[HSE06 on r2SCAN geometries] In-Ga-Zn oxide (amorphous, 3:1:1 metal atomic ratio), O atom (bonded to 1 In and 2 Ga; 2.42 Å from the defect) at an O vacancy holding one H (charge -1; as H on metal; the missing O was bonded to 3 In and 1 Ga; nearest metals Ga at 1.7 Å, In at 2.4 Å, In at 2.6 Å, In at 2.9 Å and In at 3.4 Å) (remark: such values missed their lab check; a learned potential made the glass; it may ionize in a larger cell; metals trap two of the electrons, and in HSE06 such forms are almost never as stable as charge +1; includes a lasting rearrangement of the glass): ¹⁷O quadrupolar coupling constant C_Q = 5.12 MHz
[DFT (r2SCAN)] InGaZnO4 (amorphous, low density, 5.24 g/cm³), O atom (bonded to 1 In and 3 Zn; 2.67 Å from the defect) at an O vacancy (charge +2; the missing O was bonded to 3 In and 1 Zn; nearest metals In at 2.4 Å, In at 2.6 Å, Zn at 2.8 Å, In at 3.2 Å and Zn at 3.3 Å) (remark: such values missed their lab check; a learned potential made the glass; includes a lasting rearrangement of the glass): ¹⁷O quadrupolar coupling constant C_Q = -2.44 MHz, EFG asymmetry parameter η = 0.50
[DFT (r2SCAN)] In-Ga-Zn oxide (amorphous, 1:3:6 metal atomic ratio), O atom (bonded to 2 In and 2 Zn; 3.13 Å from the defect) at an O vacancy (charge +2; the missing O was bonded to 4 Zn; nearest metals Zn at 2.2 Å, Zn at 2.3 Å, Zn at 2.5 Å, Zn at 2.6 Å and Zn at 2.7 Å) (remark: such values missed their lab check; a learned potential made the glass): ¹⁷O quadrupolar coupling constant C_Q = -2.32 MHz, EFG asymmetry parameter η = 0.35
[DFT (r2SCAN)] In-Ga-Zn oxide (amorphous, 3:2:1 metal atomic ratio), O atom (bonded to 2 In and 1 Ga; 3.29 Å from the defect) at an O vacancy (charge 0; the missing O was bonded to 3 In and 1 Ga; nearest metals Ga at 1.4 Å, In at 1.8 Å, In at 2.3 Å, In at 2.9 Å and Ga at 3.7 Å) (remark: such values missed their lab check; a learned potential made the glass; the structure isn't a minimum in HSE06): ¹⁷O quadrupolar coupling constant C_Q = 5.61 MHz, EFG asymmetry parameter η = 0.72